## amorphous In-Ga-Zn-O (In:Ga:Zn = 2:1:2), Zn atom (bonded to 4 O; 2.49 Å from the defect) at interstitial H (charge -1; as a hydroxyl; nearest metals Zn at 2.3 Å, Zn at 2.4 Å, In at 2.4 Å, Zn at 2.5 Å and Ga at 3.3 Å)
r2SCAN results
remark: such values missed their lab check; a learned potential made the glass; it may ionize in a larger cell; metals trap two of the electrons, and in HSE06 such forms are almost never as stable as charge +1; the sign means little, as η is near 1
zinc-67 quadrupolar coupling C_Q: -17.1 MHz
η_Q: 0.94

## ZrO2 (polar orthorhombic Pca2₁) doped with In on 6.25% of the cation sublattice and charge-balanced by vacancies on 1.56% of O sites, (001) film at -2% biaxial strain, one quasi-random Zr30In2O63 cell, uniform polarization reversal through the tetragonal structure
r2SCAN results
remark: not checked against measurements
energy barrier to polarisation reversal, ΔE_b: 31.1 meV per formula unit
energy of the polarization-reversed state with respect to the starting state, for a fixed dopant arrangement: -0.9 meV per formula unit
spontaneous polarisation along c, taken as half the switched charge: 54.3 μC/cm2

## yttrium interstitial in amorphous HfO2, charge +3, mean over cells' lowest sites
r2SCAN results
remark: this method missed its lab check; a learned potential made the glass
distance between Y and the closest atom: 2.20 Å

## protonolysis reaction Rh(CH3O)2Cl(g) + CH3OH(g) → Rh(CH3O)3(g) + HCl(g)
r2SCAN-D4//ωB97X-D3(BJ) results
remark: the same calculation in ωB97M-V missed its lab check on transition metals' reaction enthalpies
ΔH of reaction at 298 K: 42.4 kJ/mol